* MgGa14TcN16 (Cm, no. 8): r2SCAN meta-GGA incompressibility 188 GPa